Compound  Symmetry  Case  Method  Remark  Result
(101)-oriented alpha-cristobalite SiO2 with a silanol number of 4.9 OH/nm2 (all single silanols)  -  reaction O-SiH2(NHtBu)* + NH2 → O-SiH(NHtBu)* + NH3 (hydrogen abstraction by a radical; following O-H* + SiH2(NHtBu)2 → O-SiH2(NHtBu)* + tBuNH2; the grafted Si is bonded to one O of the surface), slab area 1.63 nm² per cell  HSE06-D3(BJ)//r²SCAN+rVV10 with a CCSD(T) cluster correction  not checked against measurements; no other adsorption site was searched  adsorption energy before reaction (negative if bound) -0.48 eV
cubic PtAl2  Fm-3m, No. 225  fluorite-type, strain applied normal to the (100) planes, in-plane lattice constrained  r2SCAN  past the first instability in r2SCAN  true tensile stress (at 45% tensile strain) 32.2 GPa; true tensile stress (at 48% tensile strain) 32.2 GPa; true tensile stress (at 51% tensile strain) 32.0 GPa; true tensile stress (at 54% tensile strain) 31.6 GPa; true tensile stress (at 57% tensile strain) 31.1 GPa
amorphous indium gallium oxide with an atomic In:Ga ratio of 1:5  -  O atom (bonded to 1 In and 2 Ga; 3.65 Å from the defect) at an O vacancy holding one H (charge -1; as H on metal; the missing O was bonded to 3 Ga; nearest metals Ga at 2.0 Å, Ga at 2.2 Å, Ga at 2.2 Å, Ga at 3.4 Å and In at 3.5 Å)  r2SCAN  not checked against measurements; a learned potential made the glass; it may ionize in a larger cell; metals trap two of the electrons, and in HSE06 such forms are almost never as stable as charge +1; without the cell's charged background, about 0.2 eV higher per unit of positive charge; with the core hole its sign may differ  initial-state O 1s binding-energy shift (relative to its element's mean in the defect-free film) -0.15 eV; initial-state O 1s binding-energy shift (relative to the same atom without the defect) -0.10 eV
adsorbate-free CoSi2(111) cut to expose an intact Si-Co-Si sandwich layer  -  surface Co atom (bonded to 7 Si, and to Cl and Mo of the adsorbate; 0.4 Å below the adsorbate-free surface's top heavy atom) beside reacted MoOCl4 (split into Cl2MoO (on Co and Si), Cl (on Si) and Cl (on Co and Si)), at a coverage of 0.91/nm²  r²SCAN ΔSCF on r²SCAN+rVV10 geometries  its lab check passed, but had no case like this; its calibration, in a metal, may not carry over; other products may be lower  core-level Co 2p3/2 binding energy (from the Fermi level, calibrated to one measured line) 778.45 eV
transition state of the gas-phase protolysis NbCp(CO)4 + CH3OH → Nb(CH3O)(CO)4 + CpH  -  reaction path with spin multiplicity 1  ωB97X-D3(BJ)  -  H-C distance (forming bond) 1.30 Å; H-C Mayer bond order (forming bond) 0.59
YCoGe2  Cmcm  (111) top surface, current along [10-1], single crystal with fully diffuse surfaces  r²SCAN + a Boltzmann size-effect model  not checked against measurements; its bulk resistivity comes from a calculation that missed its lab check  square-wire resistivity at 295 K (5 nm wide) 32.1 μΩ cm; square-wire resistivity at 295 K (10 nm wide) 23.6 μΩ cm; square-wire resistivity at 295 K (20 nm wide) 19.4 μΩ cm
P-4m2 phase of GaAlAs2 with selenium substituted for 3.12% of its arsenic atoms (6.8×10²⁰ dopants per cm³)  -  ordered alloy, periodically repeated neutral dopants, lattice constants fixed at the undoped r2SCAN values, no SOC  HSE06 on r²SCAN geometries  not checked against measurements  band velocity relative to the undoped band's (corrected for the array's band folding, at the Fermi surface) 1; spectral weight kept by the unfolded band (at the Fermi surface) 95 %; share of the band on Se (at the Fermi surface) 2.7 %; share of the band on the replaced atom before doping (at the Fermi surface) 1.1 %
(001) face of bare monoclinic ZrO2  -  ordered monolayer of the sulfonic acid C12H26O3S (R-SO3H → RSO3* + H*, R = dodecyl, H* on a surface anion), grafting density 2.48 molecules/nm², 2 per simulation cell  r²SCAN+rVV10 on rev-vdW-DF2 geometries  this kind of calculation missed its lab check; such changes were mostly too negative; the surface may rebuild to a lower form; includes a rearrangement of the surface  change in work function on coating (the step in the vacuum level, with no band bending) -1.01 eV